DFT results

ThTc2Si2 [I4/mmm]; r²SCAN with the coupling to phonons; linear specific heat coefficient at the r2SCAN level: 18.94 mJ/(mol K²)
AlAuSr [Pnma, no. 62]; r²SCAN with the coupling to phonons; linear specific heat coefficient at the r2SCAN level: 3.25 mJ/(mol K²)
Hg₂Sr₃ [P4/mbm, no. 127]; r²SCAN with the coupling to phonons; linear specific heat coefficient at the r2SCAN level: 13.13 mJ/(mol K²)
CaRu₄Si₄Y [P4/mmm, no. 123]; r²SCAN with the coupling to phonons; linear specific heat coefficient at the r2SCAN level: 14.95 mJ/(mol K²)